Within DFT-r2SCAN, RuO$_2$ in P4$_2$/mnm (rutile-type structure, in tension along [110], other stresses relaxed) (remark: this method missed its lab check; run without spin, though a magnetic state lies lower at the highest stress; in r2SCAN an instability sets in before the peak) is found to have a ratio of the ideal strength to the Young's modulus of 0.061.